First-principles data

According to LDA, FI₂KSn [P2₁/m] (+3% biaxial strain parallel to (001), zero out-of-plane strain) has an energy relative to the unstrained cell of 6.726 meV/atom and a mean in-plane stress, positive in tension of 1.087 GPa.
At the r²SCAN level, Ba2Nb2O7 [C2/m] (+3% uniaxial strain along [010], other dimensions held) shows an energy relative to the unstrained cell of 3.667 meV/atom and a uniaxial stress, positive in tension of 1.907 GPa.
According to r²SCAN, BaO₂Zn [P3₁21] (-1.2% uniaxial strain parallel to [0001]) has an energy relative to the unstrained cell of 0.697 meV/atom and a uniaxial stress, positive in tension of -1.111 GPa.
At the PET-OMAD-S (machine-learned potential) level, SiO2 [P21/c] (-2.4% biaxial strain in the (001) plane) shows an energy relative to the unstrained cell of 1.909 meV/atom and a mean in-plane stress, positive in tension of -0.853 GPa.
According to rigid-ion Morse (force field), MgO₂Zn [I4₁/amd] (biaxial ε∥ = -1.5%, (001) plane) has an energy relative to the unstrained cell of 4.717 meV/atom and a mean in-plane stress, positive in tension of -5.649 GPa.
According to r²SCAN, CdGaSbSe [R3m] (-3% biaxial strain parallel to (0001), zero out-of-plane strain) has an energy relative to the unstrained cell of 22.50 meV/atom and a mean in-plane stress, positive in tension of -4.263 GPa.
According to LDA, Cu₄S₆SiSn [Cm] (biaxial ε∥ = -1.2%, (001) plane) has an energy relative to the unstrained cell of 2.731 meV/atom and a mean in-plane stress, positive in tension of -2.082 GPa.
According to MACE-MPA-0 (machine-learned potential), NiPt₂Ru₃ [P4/mmm] (biaxial ε∥ = +0.75%, (100) plane) has an energy relative to the unstrained cell of 2.348 meV/atom and a mean in-plane stress, positive in tension of 3.547 GPa.
At the PET-OMat-S (machine-learned potential) level, Ta₅V [P4/mmm] (+3% uniaxial strain parallel to [110]) shows an energy relative to the unstrained cell of 4.578 meV/atom and a uniaxial stress, positive in tension of 2.960 GPa.
At the r²SCAN level, Cd₂MgS₃ [P-3m1] (biaxial ε∥ = -1.5%, (0001) plane) shows an energy relative to the unstrained cell of 4.591 meV/atom and a mean in-plane stress, positive in tension of -2.365 GPa.
At the PET-OMat-S+D3(BJ) (machine-learned potential) level, Föppl-structure LiO (biaxial ε∥ = +2%, (11-20) plane) shows an energy relative to the unstrained cell of 3.650 meV/atom and a mean in-plane stress, positive in tension of 3.559 GPa.
At the rigid-ion Morse (force field) level, MgO₅Zn₄ [I4/mmm] (biaxial ε∥ = +0.75%, (100) plane) shows an energy relative to the unstrained cell of 1.191 meV/atom and a mean in-plane stress, positive in tension of 2.749 GPa.
At the PBEsol level, AgMgNaS₄Sn [I-4] (+1.6% uniaxial strain parallel to [001]) shows an energy relative to the unstrained cell of 0.394 meV/atom and a uniaxial stress, positive in tension of 0.333 GPa.
At the r²SCAN+D3(BJ)-ATM level, Ag₂CsKS₄Zr [P2] (biaxial ε∥ = +2.4%, (010) plane) shows an energy relative to the unstrained cell of 5.407 meV/atom and a mean in-plane stress, positive in tension of 1.239 GPa.
According to TM, CaTi2O4-type Al₂MgO₄ (uniaxially strained by +1% along [001], zero transverse strain) has an energy relative to the unstrained cell of 0.971 meV/atom and a uniaxial stress, positive in tension of 4.080 GPa.
At the MACE-MPA-0 (machine-learned potential) level, Co2C [Pnnm] (-1.2% uniaxial strain along [100]) shows an energy relative to the unstrained cell of 0.653 meV/atom and a uniaxial stress, positive in tension of -1.959 GPa.
At the HSE06 level, Ga₄PSb₃ [Cm] (biaxial ε∥ = -0.8%, (001) plane) shows an energy relative to the unstrained cell of 1.265 meV/atom and a mean in-plane stress, positive in tension of -0.963 GPa.
According to PBEsol, LaS₄Tl₂Y [P2/m] (biaxial ε∥ = +0.8%, (001) plane) has an energy relative to the unstrained cell of 0.882 meV/atom and a mean in-plane stress, positive in tension of 0.660 GPa.
According to r²SCAN, RhVZn [P4/nmm] (biaxial ε∥ = -3%, (001) plane) has an energy relative to the unstrained cell of 20.50 meV/atom and a mean in-plane stress, positive in tension of -8.143 GPa.
According to r²SCAN+rVV10, I₂Sn [P3m1] (+3.38% [0001]/[1-100] shear strain) has an energy relative to the unstrained cell of 0.951 meV/atom and a shear stress of 0.220 GPa.
According to PET-OMat-S+D3(BJ) (machine-learned potential), chalcostibite CuS₂Sb (biaxial ε∥ = -1.2%, (100) plane) has an energy relative to the unstrained cell of 2.405 meV/atom and a mean in-plane stress, positive in tension of -1.617 GPa.
According to r²SCAN-L, O₆SrTa₂ [C2/m] (+3.6% [100]/[010] shear strain) has an energy relative to the unstrained cell of 2.777 meV/atom and a shear stress of 1.661 GPa.
According to optPBE-vdW, Se₂Te [C2] (-1.6% uniaxial strain parallel to [010]) (remark: doubtful: it relaxed to a cell whose proportions differ from the given one's by over 8%) has an energy relative to the unstrained cell of 0.496 meV/atom and a uniaxial stress, positive in tension of -0.307 GPa.
According to r²SCAN, Si [C2/m] (+2% uniaxial strain along [100], other dimensions held) has an energy relative to the unstrained cell of 3.911 meV/atom and a uniaxial stress, positive in tension of 2.980 GPa.
At the r²SCAN+D3(BJ) level, SSe₅Sn₃ [R3] (+3.6% [1-100]/[11-20] shear strain) shows an energy relative to the unstrained cell of 4.379 meV/atom and a shear stress of 1.512 GPa.
According to PBEsol, lithium niobate-type MgO₃Ti (-1% uniaxial strain parallel to [0001]) has an energy relative to the unstrained cell of 0.797 meV/atom and a uniaxial stress, positive in tension of -2.247 GPa.
At the PET-MAD-S 1.6 (machine-learned potential) level, Ag₂Al₂La [I4/mmm] (biaxial ε∥ = -1.5%, (110) plane) (remark: doubtful: it relaxed to a cell whose proportions differ from the given one's by over 8%) shows an energy relative to the unstrained cell of 3.621 meV/atom and a mean in-plane stress, positive in tension of -1.734 GPa.
According to LDA, CSi [P-6m2] (uniaxially strained by -3% along [0001], zero transverse strain) has an energy relative to the unstrained cell of 2.368 meV/atom and a uniaxial stress, positive in tension of -1.217 GPa.
At the PBEsol level, F₂Ga₂MoO₈W [P-4m2] (+1.6% uniaxial strain parallel to [100]) shows an energy relative to the unstrained cell of 1.860 meV/atom and a uniaxial stress, positive in tension of 2.839 GPa.
According to MACE-MPA-0+D3(BJ) (machine-learned potential), HfS₄Sn [P3m1] (biaxial ε∥ = -0.75%, (0001) plane) has an energy relative to the unstrained cell of 1.406 meV/atom and a mean in-plane stress, positive in tension of -1.399 GPa.
According to PBEsol, At₂Cl₂Cs₂Pb [I4/mmm] (+2% uniaxial strain parallel to [110]) has an energy relative to the unstrained cell of 1.108 meV/atom and a uniaxial stress, positive in tension of 0.404 GPa.
According to PBEsol, AlAs₂Ga₂InSb₂ [Cm] (-1% uniaxial strain parallel to [001]) has an energy relative to the unstrained cell of 0.709 meV/atom and a uniaxial stress, positive in tension of -0.841 GPa.